{"compound": "ZnCd2Ge3As6", "space_group": "No. 5", "method": "vdW-DF-cx", "remark": "doubtful: it includes the strain energy of another functional's geometry", "E_mix (ref. ZnGeAs2 and CdGeAs2, both P-4m2) [meV per atom]": 5.559}